EAM (force field) run on FePdNi4 in C2/m, monoclinic finished: bulk modulus B = 152 GPa
DFT-PBEsol run on BaSrRhH5 in Imm2, orthorhombic finished: bulk modulus B = 41 GPa
SevenNet-0 (machine-learned potential) run on MgZnSi2P4O16 in C2/m, monoclinic finished: bulk modulus B = 85 GPa
DFT-r2SCAN run on La3NbO7 in Pnma, orthorhombic finished: bulk modulus B = 112 GPa